First-principles data

β-Si3N4(0001) functionalized with 6.0 NH2 and 6.0 NH per square nanometer, reaction N-H* + N-Ta(NMe2)4* → (N)2Ta(NMe2)3* + HNMe2 (later ligand exchange; following N-H* + Ta(NMe2)5 → N-Ta(NMe2)4* + HNMe2; the grafted Ta is bonded to one NH of the surface), A_cell = 1.50 nm² by r²SCAN+rVV10 → saddle-point distance R(H···N) of the bond formed in the reaction 1.33 angstrom, saddle-point distance R(Ta···N) of the bond formed in the reaction 2.53 angstrom, TS bond length of the scissile N-H bond 1.27 angstrom, TS bond length of the scissile Ta-N bond 2.36 angstrom, lower limit for the imaginary reaction-coordinate frequency of the activated complex 1034 cm⁻¹
wurtzite ZnO(10-10), hydroxylated with 3.0 nm⁻² terminal OH, 3.0 nm⁻² bridging OH and 3.0 nm⁻² H2O, reaction O-H* + Sn(NMe2)4 → O-Sn(NMe2)3* + HNMe2 (first ligand exchange), in-plane supercell area 1.34 nm² by r²SCAN+rVV10 → R(H-N) in the transition-state geometry, new bond 1.40 angstrom, R(Sn-O) in the transition-state geometry, new bond 2.18 angstrom, d(O–H) at the TS (bond cleaved) 1.13 angstrom, d(Sn–N) at the TS (bond cleaved) 2.12 angstrom, lower bound on the size of the imaginary frequency along the reaction coordinate at the TS 99 cm⁻¹